Computed values

With DFT-r2SCAN, we obtain for Fe_C in 4H-SiC [No. 186] (4H, k-site C, charge state +1, 1 unpaired spin, Fe displaced off the site, resembling an interstitial next to a vacancy) a minimum principal value of the onsite force-constant tensor Φii of the iron atom of 9.8 eV/Å², a middle eigenvalue of the on-site force-constant matrix of Fe of 21.1 eV/Å² and an on-site force constant of Fe along the stiffest direction of 29.0 eV/Å².